| Formula | Space group | Case | Method | Remark | Result |
|---|---|---|---|---|---|
| PtCo₂W | I4̄m2, tetragonal | (100) surface, 9.1 Å film | r2SCAN meta-GGA | - | work function 4.88 eV |
| ordered In₀.₂Ga₀.₄Al₀.₄N | Imm2, orthorhombic | neutral oxygen in an interstitial position, 30-atom cell, from the pure elements | DFT-LDA | doubtful: it includes the strain energy of another functional's geometry | energy of formation 0.62 eV |
| Ni4Au2Si7 | C2/m | - | DFT (PBEsol) | - | electronic DOS in a window of about ±0.4 eV centered on the Fermi energy 0.200 states/eV per atom |
| IrV₂C | P6₃/mmc, hexagonal | (112̄0) surface, 4.2 Å film | HSE06 hybrid DFT | - | work function 4.02 eV |
| BaPd2Ga | Pmmn | - | DFT (PBEsol) | - | electronic DOS in a window of about ±0.4 eV centered on the Fermi energy 0.381 states/eV per atom |
| Al₅Fe₂Ti | I4/mmm, tetragonal | (100) surface, 9.8 Å film | HSE06 hybrid DFT | - | electronic DOS in a window of about ±0.2 eV centered on the Fermi energy 0.221 states/eV per atom; spin polarization near EF -3.98 %; largest local magnetic moment (spin contribution) 2.946 Bohr magnetons |
| CsICl₆ | R3̄m, rhombohedral | (112̄0) surface, 5.0 Å film | HSE06 hybrid DFT | - | CBM depth below vacuum 4.67 eV |
| As4Se3SBr4 | Cm | - | rVV10 | - | ΔHf -0.43 eV per atom |
| PtV₁₅ | Pm3̄m, cubic | neutral hydrogen in an interstitial position, 32-atom cell | rMS-RPBEl | - | electronic DOS in a window of about ±0.4 eV centered on the Fermi energy 1.261 states/eV per atom |
| ordered Rb₀.₅K₁.₅AgSb | Pm, monoclinic | neutral antimony-on-silver antisite, 32-atom cell, from the pure elements | HSE06 hybrid DFT | doubtful: it includes the strain energy of another functional's geometry | energy of formation 1.14 eV |
| Al₂NiRh | P4/mmm, tetragonal | - | r2SCAN meta-GGA | - | a-axis length 4.054 Å |
| Ga₂In₄PAs₅ | Pmm2, orthorhombic | - | DFT-LDA | - | theoretical gap between the highest occupied and lowest unoccupied levels 0.023 eV |
| Ga₃MgCa₄ | P4/mmm, tetragonal | mercury-for-gallium substitution (site 1 of 3), 1 in 12 | DFT (PBEsol) | - | substitution energy -0.31 eV |
| SnLa₂O₅ | Pbam, orthorhombic | (100) surface, 9.8 Å film | r2SCAN meta-GGA | - | surface energy γ 0.85 J/m² |
| CaZnSbH | R3m | Sn substituting for Sb, 1 in 8 | optB88-vdW | - | theoretical gap between the highest occupied and lowest unoccupied levels 0.000 eV |
| B6N3P2As | P3m1 | neutral N vacancy (site 2 of 3), 48-atom cell, from the pure elements | DFT-LDA | doubtful: it includes the strain energy of another functional's geometry | energy of formation 3.25 eV |